DFT results

| Crystal | Space group | Case | Functional | Remark | Result |
|---|---|---|---|---|---|
| MgAl2O4 spinel | Fd-3m | Sr on Al's site | r2SCAN meta-GGA | - | Bader charge of the Sr atom in charge state -1 1.50 e |
| ScAl<sub>7</sub>N<sub>8</sub> | Cm, No. 8 | substitutional strontium impurity at the scandium site (Sr<sub>Sc</sub>), atomically ordered alloy | r2SCAN meta-GGA | this charge state isn't settled | Bader charge of the Sr atom in charge state +2 1.46 e; Bader charge of the Sr atom in charge state +1 1.43 e |